Calculations on a Zn atom (neighbours O at 1.91 and 1.91 Å; nearest metal Zn at 2.61 Å; 2.23 Å from the defect) with the most spin in its sphere at an O vacancy holding one H (charge 0; as H on metal; the missing O was bonded to 4 Zn; nearest metals Zn at 1.7 Å, Zn at 2.1 Å, Zn at 2.2 Å, Zn at 2.7 Å and Ga at 3.2 Å) in amorphous gallium zinc oxide with an atomic Ga:Zn ratio of 1:5 with r2SCAN meta-GGA (remark: a learned potential made the glass; it may ionize in a larger cell; this form is never the stable one in HSE06) yield a local s spin magnetization inside the PAW sphere of 0.107 electrons, a n_p↑ − n_p↓ within the atomic PAW sphere of 0.051 electrons and a d contribution to the atomic spin moment inside the PAW sphere of 0.001 electrons. With HSE06 on r²SCAN geometries, we obtain for an O atom (neighbours Ga at 1.79 Å (which has 3 O), In at 2.08 Å (6 O), In at 2.15 Å (5 O); 2.95 Å from the defect) at an O vacancy (charge +1; the missing O was bonded to 1 In and 2 Ga; nearest metals In at 1.5 Å, Ga at 1.8 Å, Ga at 3.5 Å, Ga at 3.5 Å and In at 3.5 Å) in amorphous indium gallium oxide with an atomic In:Ga ratio of 1:1 (remark: a learned potential made the glass; this form is never the stable one in HSE06) a local s spin magnetization inside the PAW sphere of 0.003 electrons and a n_p↑ − n_p↓ within the atomic PAW sphere of 0.055 electrons. With LAK on r²SCAN geometries, we obtain for an H atom (neighbours Zn at 1.72 Å (which has 4 O), In at 1.85 Å (4 O); nearest O at 2.42 and 2.56 Å) at interstitial H (charge 0; as H on metal; nearest metals Zn at 1.7 Å, In at 1.8 Å, Zn at 2.7 Å, Ga at 3.3 Å and In at 3.4 Å) in non-crystalline In–Ga–Zn oxide with [In]:[Ga]:[Zn] = 1:1:2 (remark: a learned potential made the glass; the structure isn't a minimum in HSE06; this form is never the stable one in HSE06) a local s spin magnetization inside the PAW sphere of 0.060 electrons. With LAK on r²SCAN geometries, we obtain for an H atom (neighbours Zn at 1.85 Å (which has 5 O), Zn at 1.86 Å (4 O); nearest O at 2.57 and 2.58 Å) with the most spin in its sphere at interstitial H (charge 0; as H on metal; nearest metals Zn at 1.9 Å, Zn at 1.9 Å, In at 2.8 Å, In at 3.0 Å and Ga at 3.2 Å) in non-crystalline In–Ga–Zn oxide with [In]:[Ga]:[Zn] = 2:3:1 (remark: a learned potential made the glass; this form is never the stable one in HSE06) a local s spin magnetization inside the PAW sphere of 0.190 electrons. With HSE06 on r²SCAN geometries, we obtain for a Ga atom (neighbours O at 1.83, 1.85, 1.88 and 1.93 Å; nearest metal Zn at 3.10 Å; 2.61 Å from the defect) at interstitial H (charge 0; as H on metal; nearest metals Zn at 1.7 Å, Zn at 1.8 Å, Ga at 2.6 Å, Ga at 3.3 Å and Zn at 3.3 Å) in amorphous InGaZnO4 with a low mass density of 5.53 g cm⁻³ (remark: a learned potential made the glass; this form is never the stable one in HSE06) a local s spin magnetization inside the PAW sphere of -0.001 electrons, a n_p↑ − n_p↓ within the atomic PAW sphere of -0.002 electrons and a d contribution to the atomic spin moment inside the PAW sphere of 0.001 electrons. Calculations on an In atom (neighbours O at 2.06, 2.14, 2.16, 2.18 and 2.25 Å; nearest metal Zn at 3.04 Å; 5.19 Å from the defect) at an O vacancy holding one H (charge 0; as H on metal; the missing O was bonded to 1 Ga and 3 Zn; nearest metals Zn at 1.6 Å, Zn at 1.7 Å, Zn at 1.8 Å, Zn at 3.5 Å and Zn at 3.5 Å) in non-crystalline In–Ga–Zn oxide with [In]:[Ga]:[Zn] = 1:3:6 with r2SCAN meta-GGA (remark: a learned potential made the glass; this form is never the stable one in HSE06) yield a local s spin magnetization inside the PAW sphere of 0.002 electrons, a n_p↑ − n_p↓ within the atomic PAW sphere of 0.001 electrons and a d contribution to the atomic spin moment inside the PAW sphere of 0.001 electrons. Calculations on an In atom (neighbours O at 2.06, 2.12, 2.16, 2.18 and 2.29 Å; nearest metal In at 3.07 Å; 2.04 Å from the defect) with the most spin in its sphere at an O vacancy (charge +1; the missing O was bonded to 3 In and 1 Zn; nearest metals In at 2.0 Å, Zn at 2.1 Å, In at 2.3 Å, In at 2.3 Å and In at 3.7 Å) in non-crystalline In–Ga–Zn oxide with [In]:[Ga]:[Zn] = 2:1:1 with LAK on r²SCAN geometries (remark: a learned potential made the glass; it may ionize in a larger cell; this form is never the stable one in HSE06) yield a local s spin magnetization inside the PAW sphere of 0.043 electrons, a n_p↑ − n_p↓ within the atomic PAW sphere of 0.035 electrons and a d contribution to the atomic spin moment inside the PAW sphere of 0.007 electrons. With LAK on r²SCAN geometries, we obtain for a Zn atom (neighbours O at 1.93, 1.98 and 2.10 Å; nearest metal Ga at 2.84 Å; 1.86 Å from the defect) at an O vacancy (charge +1; the missing O was bonded to 2 Ga and 2 Zn; nearest metals Zn at 1.9 Å, Ga at 2.0 Å, Ga at 2.5 Å, Zn at 2.6 Å and Zn at 3.1 Å) in amorphous gallium zinc oxide with an atomic Ga:Zn ratio of 1:1 (remark: a learned potential made the glass; this form is never the stable one in HSE06) a local s spin magnetization inside the PAW sphere of 0.055 electrons, a n_p↑ − n_p↓ within the atomic PAW sphere of 0.053 electrons and a d contribution to the atomic spin moment inside the PAW sphere of 0.007 electrons.